{"formula": "B1 LiH", "xc": "PET-OMat, Reuss's bound at 300 K, on a structure that the potential relaxed and DFT didn't", "bulk modulus B [GPa]": 28, "experiment": "bulk modulus = 31.95 GPa (single crystal, 298 K, natural Li isotopes, adiabatic)"}